Calculated properties

We ran DFT (r2SCAN) on the Hf5Si3 (0001) surface (P63/mcm) and found that its surface energy is 2.05 J/m².
We ran DFT (r2SCAN) on the Zn2SnSiN4 (100) surface (Pc) and found that its surface energy is 1.88 J/m².
When the Ni2ZnP (011) surface (Pnma) (NM calculation) is calculated with DFT (r2SCAN), the surface energy is 1.31 J/m².
We ran DFT (r2SCAN) on the (100) surface of Nb3Co3C (Fd-3m) and found that its surface energy is 2.82 J/m².
We ran DFT (r2SCAN) on the (110) surface of KCr4O8 (I4/m) and found that its surface energy is 0.93 J/m².
We ran r2SCAN+rVV10 on the GdAg3Br6 (021) surface (C2) (remark: perhaps lowered by a distortion) and found that its surface energy is 0.27 J/m².
We ran r2SCAN+rVV10 on the Tl2ZnSiTe4 (110) surface (I-42m) and found that its surface energy is 0.30 J/m².
When the La3ScO6 (21-34) surface (R-3) is calculated with DFT (r2SCAN), the surface energy is 0.95 J/m².